1. tungsten molybdenum telluride WMoTe$_4$ [P$\bar{6}$m2], -1.5% biaxial strain parallel to (0001): DFT (LDA) E$_{strain}$ 6.339 meV per atom, average in-plane stress (tensile positive) -2.869 GPa
2. niobium nitride NbN [P6$_3$mc]: DFT (LDA) ΔH$_f$ -1.10 eV per atom; vs expt.: NbN (hexagonal): formation enthalpy -55.9 kcal/mol (298 K)
3. Zr$_2$HF [P$\bar{4}$m2]: DFT-r2SCAN (remark: doubtful: it includes the strain energy of another functional's geometry) ΔH$_f$ -1.34 eV per atom
4. Pb$_4$C$_3$Ge [Amm2], -3% biaxial (010) strain at constant perpendicular cell length: DFT-r2SCAN (remark: doubtful) E$_{strain}$ 22.38 meV per atom